DFT results

Y₄Ru₃Pd (space group P4/mmm, No. 123) by DFT (r2SCAN) => width of hyperbolic range 0.00 eV, mean interband ε2 from 800 to 2500 nm 26